Simulation summary

slab model of the orthorhombic Pca21 HfO2 (100) surface (free-standing, 6 cation layers), polar axis c, 1×2 cell, bare, doped with 1 Ce for Hf per 51 Å² cell, dopants in the outermost cation layer | r2SCAN on r2SCAN+rVV10 geometries (remark: not checked against measurements; includes a lasting rearrangement of the host) | Ce solution energy with fluorite CeO2 as the Ce source and monoclinic HfO2 as the sink -0.324 eV per Ce | doping-induced shift of the dopant-side vacuum level relative to the far-side vacuum level -0.39 eV